With RPA@PBEsol//r2SCAN+rVV10, we obtain for the reaction OH(surface) + HCl(g) → Cl(surface) + H2O(g) on half-OH, half-H terminated Ge(100)-(2×1) surface (one of each per dimer, every OH on the same side of the row) with Cl in place of 2.3 OH per nm² (1.28 nm² surface cell) (remark: r2SCAN+rVV10 missed its lab check on metals) a ΔE_r averaged over coverage from 0 to this value of -0.60 eV.
Calculations on the reaction Si3H8* → SiH3SiHSiH3* + H* on Co/Si-terminated CoSi(100) precovered with 3.4 CO per nm² (1.17 nm² cell) with r2SCAN+rVV10//rev-vdW-DF2 (remark: the same calculation in rev-vdW-DF2 missed its lab check on clean surfaces' barriers; an adsorbate has partly split; the barrier may be too low, as DFT didn't follow the whole path; the slab's lower magnetic state isn't used) yield a reverse barrier referenced to the products adsorbed separately of 1.30 eV.
Calculations on the vacancy–Se complex (V_In–Se_P) in ZB InP (lowest-energy configuration for each charge state) with r2SCAN (remark: the spin is unsure) yield a (0/-1) CTL above the VBM of 0.23 eV, a d(E_T − E_V)/dp, 0/-1 level of -18 meV/GPa and a pressure dependence of the (0/-1) level depth below E_C, d(E_C − E_T)/dP of 103 meV/GPa.
Calculations on the reaction Zn-O + H2 → Zn-H + H-O of one molecule with one Zn-O bond in amorphous Zn2SiO4 (at one 1.94 Å bond picked as typical, with the attacked Zn bonded to 4 O, and the leaving O to 1 Si and 2 Zn at angles of 101° and 134° to the bond) with r2SCAN+rVV10 (remark: not checked against measurements; a learned potential made the glass; the search is unsure in glasses with a metal) yield an insertion energy of the intact molecule from the gas phase to a site beside the bond in the empty glass of 0.40 eV.